Simulation summary

With r2SCAN on HSE06 geometries, we obtain for Cl(O)-Ta(Zr) in baddeleyite (ZrO2) (charge -1, spin 1/2, on the O site with 3 Zr at a mean 2.09 Å, about C1 symmetry, nucleus: O with 3 Zr at 2.04 to 2.15 Å, 3.44 Å from the atom with the most spin) (remark: this charge is never the stable one; the sign means little, as η is near 1) a ¹⁷O quadrupole coupling constant of -0.47 MHz.

With r2SCAN meta-GGA, we obtain for brittle cleavage along a (100) sheet of Pt solutes occupying Mo lattice sites in Mo in Im-3m, no. 229 (Pt coverage 2.52 atoms nm⁻² or 1 per 4 primitive 1×1 cells, no net cell charge, cleavage through a 1.58 Å interlayer gap) (remark: this method missed its lab check; r2SCAN probably overstates the clean faces' magnetism) a change in relaxed ideal work of fracture per Pt atom (energy at the new surface minus that in the bulk, negative if embrittling) of -2.23 eV and a relative change in relaxed W_sep vs. the pure crystal of -13.2 %.

With r2SCAN+rVV10 on rev-vdW-DF2 geometries, we obtain for an ordered monolayer of the alcohol C4H10O (R-OH → RO* + ½ H2, R = butyl) on (111) face of bare rhodium (4.02 × 10¹⁴ molecules/cm², 1 per cell) (remark: this kind of calculation missed its lab check; such changes were mostly too negative) a change in work function after coating (Δφ) of -1.97 eV.

With rev-vdW-DF2//r2SCAN+rVV10, we obtain for the reaction C3H8(g) → CH(CH3)2* + H* (dissociative adsorption; CH(CH3)2 goes to the Al atom and H to the N atom) at two top atoms that face each other across a trough (bare Al and bare N) on clean AlN(10-10) (1.23 nm² cell) (remark: not checked against measurements) a pre-reaction adsorption energy (negative = energetically favorable) of -0.53 eV and a reaction energy ΔE (separated reactants → product) of -1.00 eV.